First-principles data

Crystal & Case & Method & Remark & Core-level Ti 2p3/2 binding-energy shift (relative to the substrate's own line) [eV] \\
\hline
clean rutile TiO$_2$(110) & surface Ti atom (bonded to 5 O, and to O of the adsorbate; 1.0 Å below the adsorbate-free surface's top heavy atom) beside the adsorbed product of the step H2O → OH* + H* (H2O dissociates at a bond to H), coverage = 0.87/nm2 & PBEsol ΔSCF on r2SCAN+rVV10 geometries & the product may have lower forms; less sure, as electrons probably drifted into a level that the hole pulls down; less sure for a transition metal in a compound & 0.31 \\
bare TiN(100) & surface Ti atom (bonded to 5 N, and to N of the adsorbate; 0.2 Å above the adsorbate-free surface's top heavy atom) beside the adsorbed product of the step SiH3(NiPr2) → SiH3* + NiPr2*, coverage 0.86 per nm² & PBEsol ΔSCF on r2SCAN+rVV10 geometries & its lab check passed, but had no case like this; the product may have lower forms & 0.47 \\
clean (001)-oriented C54 TiSi$_2$ surface & surface Ti atom (bonded to 8 Si, and to Cl of the adsorbate; 0.1 Å above the adsorbate-free surface's top heavy atom; one of 2 alike) beside reacted MoCl5 (split into Cl3Mo (on Si and Ti) and 2 × Cl (on Ti)), coverage = 0.64/nm2 & PBEsol ΔSCF on r2SCAN+rVV10 geometries & its lab check passed, but had no case like this; the thin slab distorts; the surface is metastable, as it has a lower form; may be in another magnetic state; other products may be lower & 0.79 \\